First-principles data

Formula, Space group, Functional, Average volume per atom [Å3/atom]
Er2ZnGe3, P6/mmm, r2SCAN, 20